Simulation summary

formula, space group, case, theory, result
AgAl5Ta2, "P4/mmm, #123", -, DFT-r2SCAN, cell parameter a 3.891 Å; unit-cell edge length c 8.583 Å
TaNbO5, P21/m, "F substituting for O (next to 1 Nb and 1 Ta), 1 in 20", DFT-PBE, cell parameter a 3.880 Å; length of lattice vector b 3.881 Å; unit-cell edge length c 13.24 Å; average distance from the dopant site to its 2 nearest neighbors 2.103 Å; ΔV_atom/V_atom 0.151 %
CNZr3, "R3c, #161", "nitrogen-site selenium, 1 in 6", DFT-PBEsol, cell parameter a 5.727 Å; unit-cell edge length c 16.02 Å; average distance from the dopant site to its 6 nearest neighbors 2.537 Å; ΔV_atom/V_atom 3.915 %
Cd2YBiO4Br2, Pm, "S substituting for Br (2-fold site), 12.5% S", DFT-PBEsol, cell parameter a 6.511 Å; length of lattice vector b 4.169 Å; unit-cell edge length c 7.659 Å; mean distance between the dopant and the closest atom 2.508 Å; ΔV_atom/V_atom -1.167 %
SiSn, "R-3m, #166", -, DFT-PBEsol, cell parameter a 4.174 Å; unit-cell edge length c 21.22 Å
BrCs2I5Sn, "I4mm, #107", -, DFT-r2SCAN, cell parameter a 8.316 Å; unit-cell edge length c 11.67 Å
FeNi2Pt, "Pmmm, #47", -, DFT-PBE, cell parameter a 2.641 Å; length of lattice vector b 3.564 Å; unit-cell edge length c 5.304 Å; D_calc 12.25 g/cm^3; average nearest-neighbor distance ⟨d_NN⟩ 2.536 Å; closest atom–atom distance 2.486 Å
AsGa3P2, "Cmc21, #36", -, DFT-PBEsol, cell parameter a 11.64 Å; length of lattice vector b 6.724 Å; unit-cell edge length c 6.398 Å; D_calc 4.589 g/cm^3; average nearest-neighbor distance ⟨d_NN⟩ 2.367 Å; Ga–neighbour distance averaged over the 4 closest atoms 2.385 Å